{"formula": "TiRuPdGa", "sg": "I-4m2", "case": "keeping the ZrRuPdGa lattice", "xc": "PBEsol", "resistivity ρ at 300 K [μΩ·cm]": 26.9}
{"formula": "SrMgZnAl2", "sg": "I-4m2", "xc": "PBEsol", "resistivity ρ at 300 K [μΩ·cm]": 14.9}
{"formula": "HfTaAl4", "sg": "F-43m", "xc": "PBEsol", "resistivity ρ at 300 K [μΩ·cm]": 20.0}
{"formula": "Lu2AuCuGe2", "sg": "P3m1", "xc": "PBEsol", "remark": "doubtful", "resistivity ρ at 300 K [μΩ·cm]": 38.6}
{"formula": "SrPt3Zn2", "sg": "P6/mmm", "xc": "PBEsol", "resistivity ρ at 300 K [μΩ·cm]": 9.9}
{"formula": "Ag4Al", "sg": "C2/m", "xc": "PBEsol", "resistivity ρ at 300 K [μΩ·cm]": 5.1}
{"formula": "BaCuInSn", "sg": "R3m", "xc": "r2SCAN", "resistivity ρ at 300 K [μΩ·cm]": 40.3}
{"formula": "TiTaW2Si2", "sg": "Fmm2", "xc": "PBEsol", "resistivity ρ at 300 K [μΩ·cm]": 45.0}